| compound | symmetry | functional | result |
|---|---|---|---|
| Fe5Al4 | I4/mmm | r²SCAN | volume 12.9 Å³ per atom |
| TaZrC2 | R-3m | r²SCAN | plasma energy in r2SCAN 6.23 eV; resistivity at 300 K of a square wire 8 nm wide in r2SCAN 30.5 μΩ cm; phonon-limited resistivity at 77 K by Ziman's formula in r2SCAN 1.90 μΩ cm; Drude lifetime of the electrons at 300 K in r2SCAN 7.2 fs; rise of the phonon-limited resistivity with temperature at 300 K in r2SCAN 0.448 % per K; ratio of the highest to the lowest resistivity by direction 1.15 |